r²SCAN run on BaSnP2Se6 (P21) finished: electronic permittivity = 7.12
r2SCAN+rVV10 run on rhombohedral ordered Hf0.5Ti0.5IrAs (R3m) finished: formation energy = -0.96 eV per atom
strained cells' levels (r2SCAN, without spin-orbit coupling) run on orthorhombic Be2ZnS3 (Pmn2_1), temperature: 300, bands: hse06, carriers: holes, doping: 19 finished: holes' deformation potential = 2.7 eV
r²SCAN run on hexagonal BiPO4 (P3_121) finished: density = 5.51 g/cm³, energy above competing phases = 10 meV/atom, cohesive energy = 4.92 eV/atom; vs measured: density = 5.534 g/cm³ (ximengite, X-ray)
optB86b-vdW run on trigonal PTeI (P3m1) finished: magnetic moment = 0.00 μB per atom
r²SCAN run on Li3Lu3Si2C (P-62m) finished: formation energy = -0.42 eV per atom
r2SCAN, of the electrons alone, at long wavelengths run on orthorhombic CdCa2P2 (Cmc2_1) finished: refractive index = 2.884, birefringence = 0.056
PET-OMAD, harmonic (on a structure that the potential relaxed and DFT didn't) run on orthorhombic CuCs2Sb (Cmcm), element: Cu finished: lowest optical phonon at Γ (negative if imaginary) by a learned potential = 35 cm⁻¹, highest phonon at Γ without the LO shift by a learned potential = 243 cm⁻¹, lowest phonon among the waves that double the cell (negative if imaginary) by a learned potential = 15 cm⁻¹, most imaginary phonon (negative, or 0 if there is none) by a learned potential = 0 cm⁻¹, top of the phonon spectrum by a learned potential = 246 cm⁻¹, mean phonon frequency by a learned potential = 76 cm⁻¹
DFT-LDA run on orthorhombic ordered In0.5Ga0.5N (Pna2_1) finished: formation energy = -0.45 eV per atom
r²SCAN run on tetragonal RuTcTi2 (P4/mmm) finished: density = 8.39 g/cm³, energy above competing phases = 0 meV/atom, cohesive energy = 6.18 eV/atom, states at Fermi level = 0.67 per eV per atom
r²SCAN run on orthorhombic IrMoGe (Pnma) finished: volume = 15.1 Å³ per atom
GGA-PBEsol run on ThTc2 (P63/mmc) finished: magnetic moment = 0.00 μB per atom